alpha-Al2O3 (R-3c), Ca-on-Al substitution complexed with a Hf-on-Al substitution, charge +2, spin 1, about C1 symmetry, nucleus: Ca with 6 O at 2.06 to 2.38 Å, part of the defect, 4.13 Å from the atom with the most spin
functional: PBEsol on HSE06 geometries
remark: the isotropic part lacks core polarization
a_iso for calcium-43: -7.70 MHz
anisotropic ⁴³Ca hyperfine constant b (A∥ = a + 2b): -1.66 MHz